First-principles data

- YMgCuP2 [No. 156]: HSE06 with spin–orbit coupling intrinsic charge-carrier density (n_i, 600 K) 3.7e+16 per cm³, intrinsic charge-carrier density (n_i, 900 K) 8.8e+17 per cm³
- Ag3TaTe2Se2 [Cmm2], electrons: r²SCAN with spin–orbit coupling Seebeck coefficient α for a doping density of 1e+18/cm³ at 600 K -686 μV K⁻¹, Seebeck coefficient α for a doping density of 1e+19/cm³ at 600 K -488 μV K⁻¹, Seebeck coefficient α for a doping density of 1e+20/cm³ at 600 K -292 μV K⁻¹, Seebeck coefficient α for a doping density of 1e+21/cm³ at 600 K -107 μV K⁻¹
- ilmenite-type MnVO3 [No. 2], temp. 300 K: r²SCAN+U phononic part of the thermal conductivity 8.0 W m⁻¹ K⁻¹, isotopically pure κ_ph 8.0 W m⁻¹ K⁻¹, κ_L at 100 nm grain size 5.3 W m⁻¹ K⁻¹, lattice thermal diffusivity (D_lat) 2.7 mm²/s, constant-volume volumetric heat capacity ρc_v 3.01 MJ/(m³ K), anharmonic linewidth/frequency (heat-capacity-weighted, %) 2.3
- LiDyP4O12 [No. 15]: r2SCAN (remark: without LO-TO splitting) highest optical phonon frequency at Γ 1325 cm^-1
- MgCdTe2 [Cm]: r²SCAN+rVV10 computed min. direct gap (incl. SOC) 1.80 eV
- RhNbO4 [No. 13], temp. 600 K: r2SCAN cubic force at classical thermal amplitudes (% of harmonic) 20, % of heat-carrying phonon scattering from 4ph processes 9, percentage contribution of tunneling to thermal conductivity 10
- ScIn2S4 [Imma], at 300 K: r2SCAN cubic force at classical thermal amplitudes (% of harmonic) 24, % of heat-carrying phonon scattering from 4ph processes 4, percentage contribution of tunneling to thermal conductivity 20
- Cu2Ga2SeS3 [No. 5], Ga 2p XPS peak, reference: gallium, in space group 64: r2SCAN core-electron binding energy (CEBE) measured from the VB top 1117.56 eV, core-level shift (CLS) 1.16 eV, initial-state component of the XPS chemical shift 0.32 eV, relaxation contribution to the binding energy shift 0.84 eV
- Na2ReO3 [No. 193]: r2SCAN rms atomic displacement of sodium per Cartesian direction at 298 K 0.108 Å, rms atomic displacement of rhenium per Cartesian direction at 298 K 0.072 Å, rms atomic displacement of oxygen per Cartesian direction at 298 K 0.098 Å
- YGaO3 [C2/c], electrons: HSE06 with spin–orbit coupling maximum PF/τ at room temperature 2.7 ×10¹⁰ W/(m K² s), maximum PF/τ at 600 K 7.3 ×10¹⁰ W/(m K² s), maximum PF/τ at 900 K 13 ×10¹⁰ W/(m K² s)
- Ba2Cu2S3 [No. 12]: HSE06 with spin–orbit coupling intrinsic S(900 K) along the σ_max axis -167 μV K⁻¹, undoped Seebeck coefficient along the second-best conducting direction at 900 K -927 μV K⁻¹, S (undoped, third-best conducting axis, 900 K) -437 μV K⁻¹
- CsClO3 [No. 160]: r2SCAN (remark: signs depend on the cell's orientation) piezoelectric tensor component e15 -0.09 C m⁻², piezoelectric tensor component e22 0.03 C m⁻², piezoelectric tensor component e31 -0.07 C m⁻², piezoelectric tensor component e33 -0.10 C m⁻²
- MgCdGe2P4 [No. 82]: r2SCAN ε_inf 9.50, ε_0 − ε_∞ 2.27, refr. index 3.08, birefringence Δn 0.043, R (below E_g) 0.260, α_el 31.4 Å³ per formula unit
- CrW3O12 [No. 1], holes in the valence band: HSE06 with spin–orbit coupling Seebeck coefficient α for a doping density of 1e+18/cm³ at room temperature 695 μV K⁻¹, Seebeck coefficient α for a doping density of 1e+19/cm³ at room temperature 498 μV K⁻¹, Seebeck coefficient α for a doping density of 1e+20/cm³ at room temperature 306 μV K⁻¹, Seebeck coefficient α for a doping density of 1e+21/cm³ at room temperature 152 μV K⁻¹
- RuP3 [P-1]: r2SCAN (remark: without LO-TO splitting) highest optical phonon frequency at Γ 525 cm^-1
- elpasolite (K2NaAlF6): r2SCAN mean onsite force constant of the potassium atoms 40 N/m, mean onsite force constant of the sodium atoms 82 N/m, mean onsite force constant of the aluminum atoms 404 N/m, mean onsite force constant of the fluorine atoms 124 N/m
- Cd2SnGeAs4 [No. 82], temp. 600 K: r²SCAN+rVV10 phononic part of the thermal conductivity 3.0 W m⁻¹ K⁻¹, isotopically pure κ_ph 3.0 W m⁻¹ K⁻¹, κ_L at 100 nm grain size 1.6 W m⁻¹ K⁻¹, lattice thermal diffusivity (D_lat) 1.9 mm²/s, constant-volume volumetric heat capacity ρc_v 1.55 MJ/(m³ K), anharmonic linewidth/frequency (heat-capacity-weighted, %) 3.4
- SrPbGeO4 [P212121]: r2SCAN rms atomic displacement of strontium per Cartesian direction at 298 K 0.087 Å, rms atomic displacement of lead per Cartesian direction at 298 K 0.100 Å, rms atomic displacement of germanium per Cartesian direction at 298 K 0.075 Å, rms atomic displacement of oxygen per Cartesian direction at 298 K 0.107 Å
- Ba3Mn2S6 [No. 139], temp. 300 K: r²SCAN+rVV10 phonon frequency below which 50% of the heat is carried for a grain size of 100 nm 62 cm^-1, phonon frequency below which 90% of the heat is carried for a grain size of 100 nm 215 cm^-1
- Ba2CaSnTe4 [No. 10]: r²SCAN and r²SCAN+rVV10 ε_inf 7.64, ε_0 − ε_∞ 15.4, refr. index 2.76, birefringence Δn 0.137, R (below E_g) 0.220, α_el 49.3 Å³ per formula unit
- Ag4HgGe2S7 [No. 9], Hg 4f7/2 XPS peak: HSE06 core-electron binding energy (CEBE) measured from the VB top 98.31 eV
- La2Mo2O9 [No. 1], holes in the valence band: r²SCAN with spin–orbit coupling maximum PF/τ at room temperature 9.1 ×10¹⁰ W/(m K² s), maximum PF/τ at 600 K 10 ×10¹⁰ W/(m K² s), maximum PF/τ at 900 K 9.5 ×10¹⁰ W/(m K² s)
- Ba2Ca2As2O [No. 139], holes in the valence band: r²SCAN with spin–orbit coupling (remark: The undoped crystal's own electrons and holes change the coefficient by 10 μV/K or more up to 10¹⁸ per cm³ at 900 K, and the second set's often at heavier doping and lower temperature too. Those values hang on the gap, and on giving electrons and holes the same relaxation time. r2SCAN usually makes a gap too narrow. HSE06 gives these bands a gap of 0.97 eV) Seebeck coefficient α for a doping density of 1e+18/cm³ at 600 K 485 μV K⁻¹, Seebeck coefficient α for a doping density of 1e+19/cm³ at 600 K 293 μV K⁻¹, Seebeck coefficient α for a doping density of 1e+20/cm³ at 600 K 134 μV K⁻¹, Seebeck coefficient α for a doping density of 1e+21/cm³ at 600 K 62 μV K⁻¹
- Ca3Ga2N4 [No. 15]: r2SCAN Ca-projected ⟨ω_ph⟩ 214 cm^-1, Ga-projected ⟨ω_ph⟩ 231 cm^-1, N-projected ⟨ω_ph⟩ 451 cm^-1